Simulation summary

1. Ca1 Cd4 Sb4 Ti1 (P2/m, monoclinic): r2SCAN theoretical band gap 0.00 eV